DFT results

Formula & Symmetry & System & Method & Remark & Result \\
\hline
rutile (TiO$_{2}$) & - & P interstitial defect (P$_{\mathrm{i}}$) & HSE06 & - & full width at half maximum of the emission band at room temperature for hole capture at charge +4 0.71 eV \\
ordered LiTa$_{0.25}$Nb$_{0.75}$O$_{3}$ & R3 & O vacancy defect (v$_{\mathrm{O}}$), on the 9b lattice site at 0.01, 0.38, 0.47 & r²SCAN with HSE06 band edges & further charges may be stable & full width at half maximum of the emission band at room temperature for hole capture at charge +1 0.68 eV \\
Sc$_{2}$TeO$_{6}$ & P4$_{2}$/mnm & interstitial Te (Te$_{\mathrm{i}}$) & r²SCAN with HSE06 band edges & further charges may be stable & full width at half maximum of the emission band at room temperature for hole capture at charge +3 0.73 eV \\
Cs2O2 & Immm & F on O's site & r²SCAN+rVV10 with HSE06 band edges & further charges may be stable & emission linewidth at room temperature for electron capture by the 0 charge state 0.52 eV \\
ordered Mg$_{0.75}$Hg$_{0.25}$S & Pmn2$_{1}$ & S vacancy defect (v$_{\mathrm{S}}$), on the 4b lattice site at 0.24, 0.34, 0.13 & r²SCAN with HSE06 band edges & further charges may be stable & emission linewidth at room temperature for electron capture by the +1 charge state 0.61 eV \\
ordered Cd$_{0.5}$Zn$_{0.5}$Se & P3m1 & Cr substituting for Zn (Cr$_{\mathrm{Zn}}$) & r²SCAN+rVV10 with HSE06 band edges & - & emission linewidth at room temperature for electron capture by the +1 charge state 0.29 eV \\
Y$_{4}$Zr$_{3}$O$_{12}$ & P$\bar{1}$ & Co substituting for Zr (Co$_{\mathrm{Zr}}$), crystallographic site 1a located at 0, 0, 0 & r²SCAN with HSE06 band edges & further charges may be stable & full width at half maximum of the emission band at room temperature for hole capture at charge -2 0.63 eV \\
SrY2Si3O10 & P-1 & F on O's site, site 2i at 0.03 0.71 0.04 & r²SCAN with HSE06 band edges & - & full width at half maximum of the emission band at room temperature for hole capture at charge -1 0.94 eV \\